Experiment gives unstrained NaNbO3 (Pbcm) a band gap of 3.4 eV (photoconductivity). Calculations on ilmenite-type NaNbO₃ (R3̄) (+1% biaxial strain in the (0001) plane) with PBE0 yield a calculated band gap of 6.36 eV.
With DD-RSH-CAM, we obtain for monoclinic CaHfSiO₅ (C2/c) a calculated band gap of 8.60 eV.
Calculations on orthorhombic PdSnSb₂ (Cmmm) with DFT-PBEsol yield a calculated band gap of 0.00 eV.
With WC, we obtain for trigonal MgTlO₆Cl (P312) a calculated band gap of 0.00 eV.
With DFT-PBEsol, we obtain for monoclinic K₂GeBr₄ (C2/m) (+1% biaxial strain in the (001) plane) a calculated band gap of 2.19 eV.
When CaCl2 (Pnnm) is measured, the band gap is 10.5 eV (single crystal, XPS and quantum yield). Calculations on cubic CaCl₂ (Fm3̄m) with DFT-HSE06 yield a calculated band gap of 6.23 eV.
With DFT (LDA), we obtain for TaWS4 (P-6m2) a calculated band gap of 0.00 eV.
With PBEsol+DMFT, we obtain for orthorhombic Ta₂VB₄ (Immm) a calculated band gap of 0.00 eV.
With LDA (VWN), we obtain for tetragonal CdSc₃Ag₂ (P4/mmm) a calculated band gap of 0.00 eV.
With DFT-HSE06, we obtain for orthorhombic HfPt₂ (Cmcm) (on the lattice of TaPt2) a calculated band gap of 0.00 eV.
In experiments on Si0.5Ge0.5 (alloy, amorphous), the optical gap is 1.45 eV (film, hydrogenated a-Si,Ge:H, about 50 at.% Ge, glow discharge, Tauc plot). With DD-r2SCANH, we obtain for monoclinic ordered Si₀.₅Ge₀.₅ (P2₁) a calculated band gap of 1.33 eV.
Calculations on hexagonal Sr₂Ag₂PAs (P6̄m2) (at 4 GPa) with DFT-PBEsol (remark: doubtful: the gap is so narrow that the bands may be crossed or inverted) yield a calculated band gap of 0.13 eV.
Calculations on trigonal Mg₂HgZn₃Se₆ (P3m1) with HSEsol yield a calculated band gap of 1.39 eV.
With r2SCAN+SOC, we obtain for hexagonal CdLaSn (P6₃/mmc) a calculated band gap of 0.00 eV.
Calculations on tetragonal ordered Li₀.₅Na₀.₅Cl (I4̄2d) with PBE0 yield a calculated band gap of 7.30 eV.
With DFT-r2SCAN, we obtain for orthorhombic MgSb₂ (Pna2₁) a calculated band gap of 1.20 eV.
Calculations on trigonal Ca₂Au₃ (P3̄m1) (on the lattice of Ca2Cu3) with DFT (LDA) yield a calculated band gap of 0.00 eV.
Calculations on monoclinic C₂H₃AgClN (P2₁/m) (at 4.5 GPa) with DD-RSH-CAM yield a calculated band gap of 5.46 eV.
With r2SCAN+D3(BJ)-ATM, we obtain for tetragonal La₂Pd₂PBiO₂ (P4mm) (at 10 GPa) a calculated band gap of 0.00 eV.
Calculations on trigonal CsSrBiBr₆ (P312) with HISS yield a calculated band gap of 4.80 eV.
In the lab, unstrained ZnO (P63mc) shows a band gap of 3.2 eV (bulk). Calculations on wurtzite ZnO (P6₃mc) (+2.25% shear strain between [0001] and [1-100]) with rSCAN yield a calculated band gap of 1.25 eV.
With DFT-PBEsol, we obtain for rhombohedral Ga₇P₄Sb₃ (R3m) a calculated band gap of 0.00 eV.
Calculations on LiTaPtCd (F-43m) with mTASK yield a calculated band gap of 1.39 eV.
With M06-2X, we obtain for rhombohedral MgCd₂ZnO₄ (R3m) a calculated band gap of 4.44 eV.
Calculations on monoclinic Ca₂NbN₃ (C2/c) with DFT-PBEsol yield a calculated band gap of 1.03 eV.
Calculations on cubic NiLi₇ (Fm3̄m) with HISS yield a calculated band gap of 0.00 eV.
With DFT-HSE06, we obtain for monoclinic Sb₃GaP₄ (Pm) a calculated band gap of 0.00 eV.
With rVV10, we obtain for cubic MgTiAuAg (F4̄3m) a calculated band gap of 0.00 eV.
When CrSi (P213) is measured, the band gap is 0 eV (metallic, no gap). With HSE12s, we obtain for CrSi (P213) a calculated band gap of 0.00 eV.
With DFT-HSE06, we obtain for monoclinic MgCd₂Zn₄O₇ (Cm) (-0.5% biaxial strain in the (001) plane) a calculated band gap of 2.27 eV.
Calculations on Sr2Ca2SbBiO (I4mm) (-2% uniaxial strain along [001]) with DFT-HSE06 yield a calculated band gap of 1.39 eV.
With HSE06+D3(BJ), we obtain for monoclinic Hf₂ZrS₄Se₂ (Cm) a calculated band gap of 1.25 eV.